DFT results

According to LC-ωPBE-D3(BJ)/SMD//B3LYP-D4 with no outer waters, the aqueous conversion of [MoO2(C6H7O7)(OH)] (distorted octahedral, singlet, ligand bound by 1 alcohol O and 2 carboxyl O, protonated at carboxyl O ×3) to [MoO(C6H6O7)(OH)2] (octahedral, singlet, ligand bound by 1 alcohol O and 2 carboxyl O, protonated at carboxyl O ×2) (balanced by liquid water; ligand, in any protonation state: citrate) (remark: not checked against measurements) has a change in standard Gibbs free energy at 25 °C of 8.7 kJ mol⁻¹.